{"formula": "(2×1) Si(100) with one chlorine atom chemisorbed on each atom of the surface dimers", "case": "etch step (*O)(*Si)(*SiCl)SiCl + HCl(g) → (*Si)(*SiCl)SiCl2···*OH (HCl adding across the Si-O back bond; O inserted in one of its back bonds), A_cell = 1.18 nm²", "xc": "rev-vdW-DF2//r²SCAN+rVV10", "remark": "not checked against measurements", "ΔE_ads prior to reaction (< 0 when bound) [eV]": -0.15, "reaction energy ΔE_r (product relative to isolated reactants) [eV]": 0.93, "reaction energy from separated reactants to product at the most favorable site found [eV]": 0.82}
{"formula": "α-cristobalite SiO2(101) with 4.9 single silanols per nm²", "case": "reaction O-SiH3* + NH2 → O-SiH2* + NH3 (hydrogen abstraction by a radical; following O-H* + SiH3(NiPr2) → O-SiH3* + HNiPr2; the grafted Si is bonded to one O of the surface), 1.63 nm² cell", "xc": "rev-vdW-DF2//r²SCAN+rVV10", "remark": "not checked against measurements; no other adsorption site was searched", "ΔE_ads of the pre-reaction complex (negative when bound) [eV]": -0.46}